Computed values

[r²SCAN+rVV10] Cu2ZnSiSeS3 in P1, #1, (1 -1 1) facet (remark: from the mean of two faces 0.8 eV apart; a learned potential puts a cut that couldn't be used 0.15 J/m² lower): ionisation energy I at the semilocal level = 6.16 eV, E_vac − E_CBM (semilocal DFT) = 4.34 eV
[r2SCAN] alpha-Cs2MoO4 in Pnma: shear modulus = 8 GPa, tensile modulus = 21 GPa